Simulation summary

We ran EAM (force field) on Al1 Cu2 Ti1 in P4/mmm, #123 (remark: doubtful: it relaxed to a cell whose proportions differ from the given one's by over 8%) and found that its bulk elastic modulus is 76 GPa.
We ran PET-OMat-S (machine-learned potential) on Al2 Mn3 Si1 in Cmmm, #65 and found that its lowest ω_opt(Γ) (< 0 if imaginary) is 192.6 1/cm.
When CH₃F₂NOS in P1̄, #2 is calculated with MACE-MPA-0+D3(BJ) (machine-learned potential) (remark: doubtful: it relaxed to a cell whose proportions differ from the given one's by over 8%), the cell volume per atom is 12.3 Å³/atom.
When In4S2SeTe3 in Imm2 (on the lattice of Sb4S2SeTe3) is calculated with BEEF-vdW, the D(E) averaged from about 0.2 eV below to about 0.2 eV above EF is 0.596 states/eV per atom.
When HfAg4Zn in F-43m is calculated with r²SCAN, the D(E) averaged from about 0.2 eV below to about 0.2 eV above EF is 0.278 states/eV per atom.
We ran WC on C1 Ga1 Hf2 in R3m, #160 (at 2 GPa) and found that its calculated energy gap is 0.00 eV.
We ran PET-MAD-S 1.6 (machine-learned potential) on half-Heusler TiPtGe in F4̄3m, #216 (uniaxially strained by +1.5% along [110], zero transverse strain) and found that its total energy per atom referenced to zero strain is 2.967 meV per atom and its σ_uniaxial (tensile > 0) is 3.638 GPa.
When ordered FeSi₀.₅Ge₀.₅ in P2₁, #4 is calculated with HSE06, the magnetic moment is 0.97 Bohr magnetons per atom. In experiments on FeSi0.5Ge0.5 (alloy, P213), the saturation moment per atom is 0.1 μB (polycrystal, spontaneous moment).
When Pt5 Yb1 in P6/mmm, #191 (uniaxially strained by +2.4% along [0001], zero transverse strain) is calculated with r²SCAN, the σ_uniaxial (tensile > 0) is 8.827 GPa.
When Ti5Co3 in P4/mmm (at 9 GPa) is calculated with LDA (remark: doubtful: the result may owe much to the strain of another method's geometry), the maximum site-projected spin moment is 0.078 μB.
We ran CHGNet 0.3.0 (machine-learned potential) on Ir7 Nb5 in Pmm2, #25 (uniaxially strained by +2.4% along [010], zero transverse strain) (remark: doubtful: it relaxed to a cell whose proportions differ from the given one's by over 8%) and found that its total energy per atom referenced to zero strain is 8.090 meV per atom and its σ_uniaxial (tensile > 0) is 6.556 GPa.
We ran SCAN on Ni7 Ta1 in P6̄m2, #187 and found that its calculated energy gap is 0.00 eV.